Li7IrO6 in R3, no. 146
functional: r2SCAN shifted to the HSE06 gap
n∞: 2.23
ε∞: 4.98
index of refraction at 589 nm: 1.86
long-wavelength birefringence: 0.145
Δn at 589 nm: 0.923
direct absorption onset at α = 1 μm⁻¹: 1.65 eV

Cs5IO6 in C2/m, no. 12
functional: r2SCAN shifted to the HSE06 gap
n∞: 1.78
ε∞: 3.17
index of refraction at 589 nm: 1.81
long-wavelength birefringence: 0.024
Δn at 589 nm: 0.028
Abbe number Vd: 34

Tl2PtNp3O12 in R-3m, no. 166
functional: r2SCAN shifted to the HSE06 gap
n∞: 2.30
ε∞: 5.29
index of refraction at 589 nm: 2.44
long-wavelength birefringence: 0.092
Δn at 589 nm: 0.103
direct absorption onset at α = 1 μm⁻¹: 2.95 eV

Mg2MnSc2S6 in C2/m, no. 12
functional: r2SCAN shifted to the HSE06 gap
n∞: 2.43
ε∞: 5.90
index of refraction at 589 nm: 2.57
long-wavelength birefringence: 0.089
Δn at 589 nm: 0.139
direct absorption onset at α = 1 μm⁻¹: 2.64 eV

Li5AtCl4 in P3m1, no. 156
functional: r2SCAN shifted to the HSE06 gap + SOC
n∞: 1.71
ε∞: 2.91
index of refraction at 589 nm: 1.74
long-wavelength birefringence: 0.006
Δn at 589 nm: 0.003
direct absorption onset at α = 1 μm⁻¹: 4.02 eV

Rb2Na2ThS4 in C2/m
functional: r2SCAN+rVV10 shifted to the HSE06 gap
n∞: 2.04
ε∞: 4.14
index of refraction at 589 nm: 2.12
long-wavelength birefringence: 0.082
Δn at 589 nm: 0.104
Abbe number Vd: 16

AgInAs2O7 in C2/c, no. 15
functional: r2SCAN shifted to the HSE06 gap
n∞: 1.81
ε∞: 3.29
index of refraction at 589 nm: 1.84
long-wavelength birefringence: 0.031
Δn at 589 nm: 0.032
Abbe number Vd: 37

GdSbO2Br2 in P4mm, no. 99
functional: r2SCAN+rVV10 shifted to the HSE06 gap
n∞: 2.36
ε∞: 5.58
index of refraction at 589 nm: 2.48
long-wavelength birefringence: 0.147
Δn at 589 nm: 0.166
direct absorption onset at α = 1 μm⁻¹: 3.29 eV